Simulation summary

r2SCAN molecular dynamics run on Si0.5Ge0.5(100)-(2×1), with one Cl on each dimer atom, one impact of a neutral 50 eV Ar atom, incident along the normal, aimed at a point 0.1 Å from the highest atom, which is Cl, on a line that passes 0.10 Å from Cl 2.0 Å above the top and 0.75 Å from Ge at the top, slab at 0 K, depths below the host's highest atom, negative above it (remark: one trajectory, not a mean) finished: gain in potential energy (at 46.7 fs) = 5.36 eV, gain in potential energy (at 71 fs) = 18.42 eV, gain in potential energy (at 94.2 fs) = 18.43 eV, gain in potential energy (at 117.7 fs) = 28.58 eV, gain in potential energy (at 141 fs) = 30.14 eV, gain in potential energy (at 183 fs) = 33.64 eV
ωB97M-V/SMD//B3LYP-D4 run on HF2⁻-induced splitting of Ge(OH)3-OGe(OH)3 (GeO2 model cluster) at its Ge–O bond under aqueous conditions, microsolvated by 3 extra waters, 1 mol/L etchant, associative route (remark: this method missed its lab check) finished: Gibbs energy of the first intermediate relative to the separated reactants (adduct, 25 °C) = -3.1 kJ/mol
r2SCAN run on zinc-blende ZnTe, point defect H_i, defect charge of -1 finished: distance from H to Zn (the 2 nearest Zn) = 1.71 Å, distance from H to Zn (the 3rd to 4th nearest Zn) = 2.80 Å, distance from H to Te (the 4 nearest Te) = 3.14 Å, distance from H to Te (the 5th nearest Te) = 3.15 Å, distance from H to Te (the 6th nearest Te) = 3.16 Å
r2SCAN on r2SCAN+rVV10 geometries run on NH2- and NH-covered beta-phase Si3N4(10-10) (4.5 and 4.5 per nm², respectively), intact adsorbed ZrCl4, 0.76 nm⁻² coverage finished: shift of the vacuum level by the adsorbate (relative to the adsorbate-free surface) = 1.64 eV
r2SCAN+rVV10 run on Si(100)-(2×1):F with F–Si–Si–F dimers, O atom (in C2H5O; bonded to C, and to Si of the surface) of reacted Si(OEt)4 (split into C6H15FO3Si (with F from the slab, with no bond to the surface) and C2H5O (on Si)), 0.85 nm⁻² coverage (remark: other products may be lower) finished: bond length O-C = 1.44 Å, bond length O-Si (to the surface) = 1.62 Å, height above the adsorbate-free surface's top heavy atom = 0.0 Å
PBE0-D3(BJ) on r2SCAN+rVV10 geometries run on amorphous phase of InGaZnO4, reaction Zn-O + H2 → Zn-H + H-O of one molecule with one Zn-O bond, one typical scissile bond of 1.99 Å, first coordination shell of the attacked Zn: 4 O, of the leaving O: 3 Zn, 1 In at 107°, 108° and 126° from the bond (remark: the same calculation in r2SCAN+rVV10 missed its lab check on reaction energies; a learned potential made the glass; other bonds change too; the search is unsure in glasses with a metal; reducing the cations instead may be far more favourable) finished: reaction energy (from the free gas and the empty glass, negative if favourable) = 1.24 eV
r2SCAN+rVV10 run on Ir(111), with a quarter layer of O in fcc hollows (2×2), band of the bend of CH bonded to two C and Pt (mixed with the rock of CH3 bonded to Pt; the 6th highest in wavenumber of 6 such; 3 modes per cell) at the reacting site after the step Pt(MeCp)Me3 → C9H15Pt* + H* (Pt(MeCp)Me3 dissociates at a C-H bond of the ring's methyl), 1.0 nm² cell (remark: not checked against measurements; the product may have lower forms) finished: infrared intensity (per cell, field normal to the surface) = 6.9 km/mol
DD-r2SCAN run on wurtzite ZnO (P63mc), Ru on Zn's site, net spin 5 μB at charge +1 and 4 μB at charge 0 (remark: such values missed their lab check) finished: relaxation energy (charge +1, from the geometry of charge 0) = 0.85 eV, Huang Rhys factor (charge +1, from the geometry of charge 0) = 16, effective phonon energy (charge +1, along the +1/0 configuration coordinate) = 48 meV, relaxation energy (charge 0, from the geometry of charge +1) = 0.85 eV, Huang Rhys factor (charge 0, from the geometry of charge +1) = 17, effective phonon energy (charge 0, along the +1/0 configuration coordinate) = 45 meV
ωB97M-V//ωB97X-D3(BJ) run on gas-phase addition Mo((CH3)3CN)2(N(CH3)2)2 + BH3 → MoH(BH2NC(CH3)3)((CH3)3CN)(N(CH3)2)2 (remark: not checked against measurements) finished: transition-state enthalpy at 298 K (relative to the separated reactants, singlet path, step 2 of 2) = -83.7 kJ/mol
r2SCAN run on a-InZnO (In:Zn = 2:1), Zn atom (bonded to 5 O; 2.44 Å from the defect) at interstitial H (charge +1; as a hydroxyl; nearest metals Zn at 2.4 Å, Zn at 2.5 Å, Zn at 2.5 Å, In at 2.8 Å and Zn at 2.9 Å) (remark: not checked against measurements; a learned potential made the glass; without the cell's charged background, about 0.2 eV higher per unit of positive charge; with the core hole its sign may differ) finished: initial-state Zn 1s binding-energy shift (relative to its element's mean in the defect-free film) = -0.12 eV, initial-state Zn 1s binding-energy shift (relative to the same atom without the defect) = 0.27 eV
r2SCAN run on substitutional H_O in an a-HfO2/a-SiO2 stack between TiN(001) electrodes with an O excess of 1.7 nm⁻², z = 2.1 Å from the electrode's outer plane, interface 2 (with amorphous SiO2), 1 Si + 1 Ti coordination, 8.6×10¹³ cm⁻² (remark: one site in one model) finished: number of Bader electrons that the electrode gains from the defect = 0.51, length of the H atom's shortest bond, to Si = 1.500 Å, Bader charge of the H atom = -0.73 e
ωB97M-V/C-PCM//B3LYP-D4 run on the aqueous cleavage of the Ti-O bond of Ti(OH)2F-OTi(OH)3 (a cluster model of TiO2) by HCl, 3 further explicit waters, etchant at 1 mol/L, its parts already together, a path on which the metal first binds the new group (remark: this method missed its lab check; a lower path may exist; the metal has fewer neighbors than in many solids, so may react far more easily than its film; the metal may hold too few waters; ωB97M-V's barriers on metals are below measured ones; forms with a further bridge, which can be much lower, were left out) finished: Gibbs energy barrier at 25 °C (largest rise from the reactants or any minimum reached first) = 58.0 kJ/mol, log10 of the Eyring rate per bond in s⁻¹ (25 °C, 1 mol/L of preassociated etchant) = 2.6